1. InTe (indium(II) telluride) (P6₃/mmc, No. 194), 2D form, 2 layers: DFT (LDA) E_vac − E_VBM 5.29 eV
2. wurtzite mercury(II) sulfide, Ga_Hg, 1 in 18: DFT-PBE substitution energy -0.88 eV
3. CdMnTe₂ (Pmn2₁, No. 31): PET-OMat-S (machine-learned potential) (remark: not the ground state) volume 34.1 Å³/atom
4. YGa₂N₃ (P3m1, No. 156), Zn_Ga (site 2 of 2), 1 in 8: r²SCAN+rVV10 net spin magnetic moment per cell 1 μB, highest spin moment of any atom 0.194 μB